CuAlTe2 (I-42d), Fe substituting for Cu, 1 in 8
functional: MACE-MPA-0 (machine-learned potential)
substitutional energy: 1.25 eV

Rb<sub>2</sub>KTaNb<sub>2</sub>O<sub>9</sub> (P3m1)
functional: LDA
hole conductivity effective mass (directional harmonic mean): 1.405 mₑ
ΔE<sub>mix</sub> vs. P3m1 Rb<sub>2</sub>KNb<sub>3</sub>O<sub>9</sub> and P3m1 Rb<sub>2</sub>KTa<sub>3</sub>O<sub>9</sub>: 1.809 meV atom⁻¹

Cd<sub>2</sub>Ge<sub>2</sub>PBi<sub>2</sub>As (C2)
functional: r2SCAN
computed E<sub>g</sub>: 0.00 eV

AgZnAlSe<sub>3</sub> (P1)
functional: BEEF-vdW
computed E<sub>g</sub>: 0.57 eV

RuFeCoGa (F-43m), Zn substitutional on Co (ZnCo), 25% Zn
functional: optPBE-vdW
near-Fermi-level density of states (DOS, window half-width ≈ 0.4 eV): 0.574 states/eV per atom
spin polarization ratio near the Fermi energy: -12.15 %
net magnetic moment of the simulation cell (spin only): 16.87 μ_B
maximum local spin moment: 2.809 μ_B

ScTeI (P3m1), neutral Te-on-I antisite defect (TeI), 27-atom cell
functional: r²SCAN+rVV10
remark: doubtful
net magnetic moment of the simulation cell (spin only): 0.103 μ_B
maximum local spin moment: 0.016 μ_B

Cs<sub>2</sub>HgF<sub>4</sub> (001) surface (I4/mmm), 7.1 Å film
functional: HSE06
computed direct band gap: 5.322 eV

Hf<sub>3</sub>Ti<sub>2</sub>C<sub>2</sub>N<sub>3</sub> (010) surface (Imm2), 4.5 Å film
functional: HSE06
remark: doubtful
near-Fermi-level density of states (DOS, window half-width ≈ 0.2 eV): 0.216 states/eV per atom

Nb<sub>5</sub>Mo<sub>7</sub>Pt<sub>2</sub>Al<sub>2</sub> (Pm), neutral vacant Al site (VAl) (next to 7 Mo and 5 Nb), 32-atom cell
functional: r²SCAN+SOC
near-Fermi-level density of states (DOS, window half-width ≈ 0.4 eV): 0.916 states/eV per atom

W<sub>4</sub>Pt<sub>4</sub>Ag<sub>3</sub>Au (I4mm)
functional: PET-MAD-S 1.6 (machine-learned potential)
maximum phonon frequency at Γ (simulation cell): 194.9 cm^-1
ΔE<sub>mix</sub> vs. P4/nmm WPtAg and P4/nmm WPtAu: -6.561 meV atom⁻¹

Ca<sub>5</sub>MgS<sub>6</sub> (010) surface (C2/m), 11.8 Å film
functional: PBEsol
computed E<sub>g</sub>: 2.24 eV

Ba<sub>4</sub>BiSe<sub>2</sub> (I4<sub>1</sub>/amd), neutral vacant Bi site (VBi), 28-atom cell
functional: r²SCAN+SOC
remark: doubtful: the average over energy may be far from the value at the Fermi level itself, and can even change the other way
near-Fermi-level density of states (DOS, window half-width ≈ 0.4 eV): 0.795 states/eV per atom

CaBiO<sub>2</sub>Cl (010) surface (P2<sub>1</sub>/m), 8.2 Å film
functional: PBEsol+D3(BJ)
conduction band minimum below the vacuum level: 2.68 eV

Fe<sub>3</sub>Co<sub>2</sub>Pt<sub>4</sub> (C2/m)
functional: BEEF-vdW
magnetic moment: 1.51 μB per atom

Y<sub>4</sub>Ru<sub>3</sub>Ni, (100) surface slab, about 7 Å thick ({110} on the underlying cubic axes), with Pd for the outermost Ni
functional: PBEsol
near-Fermi-level density of states (DOS, window half-width ≈ 0.2 eV): 0.996 states/eV per atom

Ti<sub>2</sub>Ni<sub>2</sub>CuAl<sub>5</sub> (P4/mbm)
functional: MACE-MPA-0 (machine-learned potential)
V/N: 14.3 Å³/atom